DFT results

Calculations on Ge2BO3Br [P321] with PET-OMAD-S (machine-learned potential) (remark: without LO-TO splitting) yield a highest Γ-point phonon frequency of 1185 cm⁻¹.
Calculations on Ru2Ni2GeSi [P4mm] with PBEsol yield a C44 of 65.95 GPa and a largest local spin magnetic moment μ_spin of 0.558 μB.
With r²SCAN, we obtain for CdLa2O2 [Fmmm] a cell volume per atom of 23 Å³/atom.
With PBEsol, we obtain for KBaHgSb [F-43m] a formation energy from the elements of -0.7 eV per atom.
With r²SCAN, we obtain for InCdAsS [R3m] (-1.5% uniaxial strain along [0001]) a cell volume per atom of 27 Å³/atom.
Calculations on Mo3NbTa [R3m] with vdW-DF-cx yield a density of states N(E) averaged over approximately EF ± 0.2 eV of 0.537 states/eV per atom.
Calculations on ordered Hg0.4Zn0.6S0.4Se0.6 [R3m] with r2SCAN+rVV10 yield a formation energy from the elements of -0.6 eV per atom.
Calculations on BaInZn2Ge [Imm2] with PBEsol yield a density of states N(E) averaged over approximately EF ± 0.2 eV of 0.268 states/eV per atom, an isotropic shear modulus μ (Hill approximation) of 34.83 GPa, a VRH Young's modulus of 85.89 GPa, an orientationally averaged unscreened plasma frequency of 3.942 eV, an orientation-averaged ρλ product of 24.14 10⁻¹⁶ Ω m² and a Poisson's ratio from the Hill-averaged bulk and shear moduli of 0.233.
With bond-order (force field), we obtain for ordered CdSe0.5Te0.5 [I-42d] (at 1 GPa) a lowest optical-branch frequency at the BZ center (negative for an imaginary mode) of 71.44 cm⁻¹.
Calculations on RhTa2 [I4/mcm] (on the lattice of Ta2Co) with r²SCAN yield a basal-plane resistivity due to electron-phonon scattering at 300 K of 40.91 μΩ-cm, an e-ph resistivity at 300 K (I ∥ c) of 36.36 μΩ-cm, an electron-phonon coupling parameter of 0.428 and an electron mean free path λ (300 K) of 4.266 nm.
Calculations on BaAuZn2Sn [I4mm] with vdW-DF3-opt1 (remark: doubtful: it includes the strain energy of another functional's geometry) yield a formation energy from the elements of -0.5 eV per atom.
With vdW-DF2, we obtain for Cu2NiPt [P4/mmm] (remark: doubtful) a Fermi-surface average of vF of 2.179 10⁵ m/s.